Calculated properties

formula, symmetry, case, theory, remark, result
tetragonal CaMg5Sc4, #123, "Vac_Mg^{0} defect (site 3 of 3), calculated in a cell of 40 atoms", r2SCAN+D3(BJ)-ATM, -, density of states within about 0.4 eV of the Fermi energy 1.016 states/eV per atom
tetragonal Na2AgCl3 (001) surface, #139, d_slab = 8.3 Å, TASK, -, ionization potential (IP) 5.01 eV
Na2LaSbTe3S, Pm, -, PET-OMAD-S (machine-learned potential), doubtful: the cell and its end members may not have kept one structure, formation energy referenced to the P2/m phases of Na2LaSbTe4 and Na2LaSbS4 -21.37 meV/atom
orthorhombic Si2CSn (100) surface, #42, d_slab = 5.5 Å, DFT (LDA), -, ionization potential (IP) 5.01 eV